{"formula": "La2V2C3", "sg": "C2/m", "xc": "RPA@r²SCAN", "heat of formation [eV atom⁻¹]": -0.34}
{"formula": "W2Ru6SiGe3", "sg": "I4mm", "xc": "r2SCAN", "heat of formation [eV atom⁻¹]": -0.20}
{"formula": "Co3Ni2Si5", "sg": "P4/mmm", "xc": "HSE06", "heat of formation [eV atom⁻¹]": -0.31}
{"formula": "MgAs2", "sg": "Cmce", "xc": "TM", "heat of formation [eV atom⁻¹]": -0.32}
{"formula": "ZrPdSi", "sg": "Pnma", "xc": "MS0", "heat of formation [eV atom⁻¹]": -1.02}
{"formula": "CuAgZnBr4", "sg": "P1", "case": "P1 order with 50% unlike pairs", "xc": "LDA", "remark": "doubtful: it includes the strain energy of another functional's geometry", "heat of formation [eV atom⁻¹]": -0.70}
{"formula": "PuIn2", "sg": "Fd-3m", "xc": "r2SCAN", "heat of formation [eV atom⁻¹]": -0.41}
{"formula": "CaLaAgSe3", "sg": "P2_1/m", "xc": "PBEsol", "heat of formation [eV atom⁻¹]": -1.49}
{"formula": "UPtAs2", "sg": "P4/nmm", "xc": "r2SCAN", "remark": "doubtful", "heat of formation [eV atom⁻¹]": -0.77}
{"formula": "RuFeIr6", "sg": "P4/mmm", "xc": "PET-OMat-S (machine-learned potential)", "heat of formation [eV atom⁻¹]": -0.05}
{"formula": "KTi2NbO6", "sg": "C2/m", "xc": "PBEsol", "heat of formation [eV atom⁻¹]": -2.70}
{"formula": "Hf3S2Te4", "sg": "P3m1", "xc": "TM", "remark": "doubtful: it includes the strain energy of another functional's geometry", "heat of formation [eV atom⁻¹]": -1.11}